ordered Hg₀.₅Zn₀.₅Se (I4̄2d) / MACE-MPA-0+D3(BJ) (machine-learned potential) / volume: 26 Å³ per atom